Computed values

intermediate in the aqueous cleavage of the Zr-N bond of Zr(OH)3-NH2 (a cluster model of the oxidised surface of a nitride of Zr) by HF with H3O⁺, 3 further explicit waters, etchant at 1 mol/L, its parts already together, a path on which the metal first binds the new group; at this point: with the bond whole and a new group other than water on the metal by B3LYP-D4/C-PCM → Zr-N distance (bond to the leaving group) 2.390 Å, Zr-F distance (new bond) 1.982 Å, angle between the new bond and the bond to the leaving group 85 degrees
otherwise hydrogen-saturated 2×1 silicon (001) surface, band of the Ge-Si stretch of SiH3 bonded to Ge (mixed with the motion of the slab's own bonds; one mode per cell) at the reacting site after the step SiH4(g) → SiH3* + H* (at the two atoms of one dimer (bare Si and bare Ge)), 2.4 nm² per periodic cell by rev-vdW-DF2 (remark: the product may have lower forms) → mean length of the stretching bonds 2.388 Å
amorphous HfO$_2$ with 6.7 F/nm², reaction Hf(py)* + 4 F* → Hf vacancy + HfF4(py)(g) (py = pyridine) at a top Hf atom (originally bonded to 5 F and 1 O), 1.19 nm² slab cell by RPBE//r2SCAN+rVV10 (remark: not checked against measurements; a state may be metastable; one patch of a glass that a learned potential made; the surface is metastable, as it has a lower form) → desorption energy of the etch product 0.92 eV
the reaction Ni(CH3N(CH3)CH2C(CH3)O)* → Ni* + CH3N(CH3)CH2C(CH3)O* on Al/Ni-terminated NiAl(110) by RPBE//rev-vdW-DF2 → activation barrier from the adsorbed reactant 1.48 eV
elementary step *N(CH$_3$)$_2$ + *N$_2$H$_4$ → *HN(CH$_3$)$_2$ + *NH$_2$NH on the W(110) surface by r2SCAN+rVV10//rev-vdW-DF2 (remark: the same calculation in rev-vdW-DF2 missed its lab check) → activation barrier from the separately adsorbed reactants 0.61 eV
orthorhombic TiSi$_2$ (Fddd, no. 70), off-center F on the Ti site, axes labelled so that c > b > a by RPBE + defect scattering theory (remark: not checked against measurements) → residual resistivity in the dilute limit (averaged over directions) 35.9 μΩ cm per at.%
single Co atom adsorbed on the bare (001) surface of W$_2$N in the tetragonal β-Mo$_2$N structure by r2SCAN+rVV10 (remark: this method missed its lab check on metal adatoms; the adatom is metastable, as it's lower once it enters or rearranges the surface; the slab's magnetism may be an artefact; the surface is metastable, as it has a lower form) → adsorption energy from the free atom (negative if bound) -4.175 eV
Si(001)-(2×1):H surface, apart from the reacting sites, reaction SiCl2(g) → SiCl2* (addition to dangling bonds; the Si atom bridges the two sites) at the two atoms of one dimer (bare Ge and bare Ge), in-plane supercell area 2.36 nm² by rev-vdW-DF2//r2SCAN+rVV10 (remark: not checked against measurements; one of the step's bonds has already formed) → adsorption energy before reaction (negative if bound) -1.15 eV
Hf$_2$Si$_2$O$_5$N$_2$ in non-crystalline form, reaction Si-N + NH3 → Si-NH2 + H-N of one molecule with one Si-N bond, one representative 1.69 Å bond, attacked Si coordinated by 2 O and 2 N, leaving N by 3 Si at 120° and 151° to that bond by PBE0-D3(BJ) on r2SCAN+rVV10 geometries (remark: barely checked against measurements; a learned potential made the glass; other bonds change too; probably about 0.2 eV too low, to judge by coupled cluster on molecules; the search is unsure in glasses with a metal; includes the molecule's move from another atom, where it may react more easily; the attacked bond doesn't fully break) → activation barrier (from the molecule's lowest state beside the bond) 3.90 eV
gas-phase reaction Si(OMe)3(StBu) → Si(OMe)3 + StBu by a collision-limit estimate on CCSD(T)//PBE0-D3(BJ) (remark: not checked against measurements) → log10 of an upper bound on the high-pressure rate constant in s⁻¹ (200 °C) -23.5, log10 of an upper bound on the high-pressure rate constant in s⁻¹ (300 °C) -15.8, log10 of an upper bound on the high-pressure rate constant in s⁻¹ (400 °C) -10.5
perovskite SrTiO3 with 4 Ba for Sr in 8 formula units, one quasi-random cell, (001) film at +2% biaxial strain, space group Ama2, pseudocubic axes a ≤ b, single domain at 0 K and fixed strain by PBEsol (remark: the same calculation in r2SCAN+rVV10 missed its lab check; for one orientation of the dopants; the cell is polar, so this may be a frozen ferroelectric's response; omits the quantum motion that keeps real SrTiO3 non-polar) → mean static permittivity 66.6, static permittivity normal to the film 112, static permittivity along a 44.2, static permittivity along b 44.2, static permittivity along c 112
adlayer of AlF on the Al-terminated (110) surface of Al$_3$Ta, slab cell with a surface area of 1.4 nm² by r2SCAN+rVV10//rev-vdW-DF2 (remark: not checked against measurements; at best metastable in rev-vdW-DF2) → mean adsorption energy per adsorbate (negative if bound) (8.6 per nm²) -2.28 eV, mean adsorption energy per adsorbate (negative if bound) (12.9 per nm²) -2.22 eV
Si$_2$N$_2$O in non-crystalline form, reaction Si-N + HF → Si-F + H-N of one molecule with one Si-N bond, averaged over 3 representative bonds by r2SCAN on r2SCAN+rVV10 geometries (remark: the same calculation in r2SCAN+rVV10 missed its lab check on reaction energies; a learned potential made the glass; many such bonds gave no path; at some sites the attacked bond doesn't fully break) → reaction energy (from the free gas and the empty glass, negative if favourable) 0.36 eV
gaseous SnH2Cl2, name: dichlorodihydridotin by ωB97X-D3(BJ) → Hirshfeld charge on the Sn atom 0.51 e, Hirshfeld charge on each H atom -0.06 e, Hirshfeld charge on each Cl atom -0.20 e
initially bare TiN(100), after adsorbing 2.8 O per nm², removal of one surface atom as TiO2(g), 0.71 nm² cell by RPBE//r2SCAN+rVV10 (remark: not checked against measurements; a rebuilt layer, which a real surface needn't reach; an upper bound) → removal energy (at the easiest site found, with any ligands taken from the surface) 5.17 eV
4H-SiC, Si-site Gd, 4H structure, k site of the Si sublattice, defect charge -1 by r2SCAN → displacement of Gd from the lattice site 0.04 Å